DFT results

DD-RSH-CAM gives a Ta substitutional on Si (Ta_Si) in zircon-type ZrSiO4 a shortest Ta–O bond length, q = +1 of 1.80 Å, a Ta off-site displacement, q = +1 of 0.00 Å, a shortest Ta–O bond length, q = 0 of 1.86 Å, a Ta off-site displacement, q = 0 of 0.00 Å, a shortest Ta–O bond length, q = -3 of 1.88 Å and a Ta off-site displacement, q = -3 of 0.21 Å.
DD-RSH-CAM predicts that a Ta interstitial defect (Ta_i) in hafnium(IV) silicate in I41/amd, No. 141 (remark: this charge state isn't settled) has a shortest Ta–O bond length, q = -1 of 2.09 Å, a shortest Ta–O bond length, q = -2 of 2.19 Å, a shortest Ta–O bond length, q = -4 of 1.97 Å and a shortest Ta–O bond length, q = -5 of 2.03 Å.
HSE06 predicts that a Ta substitutional on Al (Ta_Al) in normal spinel magnesium aluminium oxide has a shortest Ta–O bond length, q = -1 of 2.17 Å and a Ta off-site displacement, q = -1 of 0.11 Å.
HSE06 gives interstitial Ta in monoclinic ZrO2 in P21/c a shortest Ta–O bond length, q = -1 of 2.06 Å.